Computed values

Formula	Space group	Functional	Remark	Result
tetragonal Nb4WCr	P4/mmm, tetragonal	PBEsol	-	lowest optical phonon at the zone centre (negative if imaginary) 53.73 cm⁻¹
TaN	Cmcm	r²SCAN	-	electron-phonon coupling constant λ 0.491; electrons' mean free path at 300 K 8.767 nm
tetragonal RuAl5	P4/mmm, tetragonal	MACE-MPA-0 (machine-learned potential)	without LO-TO splitting	highest zone-center phonon 316 cm⁻¹
orthorhombic BaYPd2Al4	Amm2, orthorhombic	PBEsol	-	elastic Debye temperature 283.6 K